We ran DFT (LDA) on E-phase TiNiSi (remark: doubtful: it includes the strain energy of another functional's geometry) and found that its E_f is -0.91 eV/atom.
When Ba2ZnHgO4 (P2/m) (1 + 1 superlattice) is calculated with DFT (r2SCAN), the E_f is -1.95 eV/atom.
When WCo5 (Cmmm) is calculated with OFR2 (remark: doubtful: it includes the strain energy of another functional's geometry), the E_f is 0.04 eV/atom.
When NbMoN (P4/nmm, #129) is calculated with DFT-PBEsol, the E_f is -0.93 eV/atom.
We ran hybrid DFT (HSE06) on Mg3ZnS2Te2 (Pmm2) and found that its E_f is -1.12 eV/atom.
We ran hybrid DFT (HSE06) on BaLaLuO2 (P4/mmm, #123) (1/1 superlattice) (remark: doubtful: it includes the strain energy of another functional's geometry) and found that its E_f is -2.37 eV/atom.
When In2SeS (P4/mmm, #123) (1/1 superlattice) is calculated with MACE-MPA-0 (machine-learned potential), the E_f is -0.41 eV/atom.
We ran revTPSS on Sn2Ge2SeSTe2 (Pm) (1 + 1 superlattice) and found that its E_f is -0.28 eV/atom.
We ran DFT (LDA) on IrCoSi (P4/nmm, #129) (remark: doubtful: it includes the strain energy of another functional's geometry) and found that its E_f is -0.45 eV/atom.
We ran DFT-PBEsol on AgAuIn4 (P4/nbm, #125) (1/1 superlattice) and found that its E_f is -0.13 eV/atom.
We ran DFT-PBEsol on Rh2AlIn (R-3m) (4 + 4 superlattice) and found that its E_f is -0.71 eV/atom.
We ran DFT-PBEsol on CsRbMgCdSb2 (Pmm2, #25) (1/1 superlattice) and found that its E_f is -0.50 eV/atom.